Computed values

formula	space group	system	functional	result
PtHfSe₄	P2/m, no. 10	4 GPa	PET-OMAD-S+D3(BJ) (machine-learned potential)	volume 19.4 A^3/atom
B1 yttrium arsenide	-	-	WC	D(E) averaged from about 0.2 eV below to about 0.2 eV above EF 0.115 states/eV per atom
Cu₂Y₃	P6₃/m, no. 176	biaxially strained by +1% in the (112̄0) plane	PBEsol	volume 23.2 A^3/atom
K4PbTe3	I4/mcm	-	LDA	mh* (harmonic average over directions) 0.147 m₀
Ni₂Pt₂GeSi	Cm, no. 8	-	r2SCAN+rVV10	volume 14.1 A^3/atom
InCu₃	P3̄m1, no. 164	2 GPa	r2SCAN	calculated Eg 0.00 eV
tetragonal lead titanate	P4mm, no. 99	under uniaxial strain of +0.75% in the [110] direction	PBE	ΔE vs. the undeformed cell 0.417 meV atom⁻¹; uniaxial stress (tension positive) 1.225 GPa
TiPbS₃	Pm3̄m, no. 221	-	revPBE	volume 22.4 A^3/atom